Calculated properties

According to r2SCAN+D3(BJ), B2NP [Cm] (+1.5% uniaxial strain along [010], other dimensions held) has an average nearest-neighbour interatomic distance of 1.624 Å, a d_min(N–first shell) of 1.533 Å and a longest N–X distance (X = first-shell neighbor) of 1.550 Å.
At the PBEsol level, AlNb2C [P6_3/mmc] (same cell size and shape as V2AlC) shows an average nearest-neighbour interatomic distance of 2.208 Å and a ⟨d⟩ from the Nb site to its 3 NNs of 2.071 Å.
According to PBEsol, V3Sb [Pm-3n] (same cell size and shape as Nb3Sb) has an average nearest-neighbour interatomic distance of 2.695 Å and a ⟨d⟩ from the V site to its 14 NNs of 3.042 Å.
At the PBEsol level, HfZrC2 [P4/mmm] (same cell size and shape as ZrTaC2) shows an average nearest-neighbour interatomic distance of 2.263 Å and a ⟨d⟩ from the Hf site to its 6 NNs of 2.272 Å.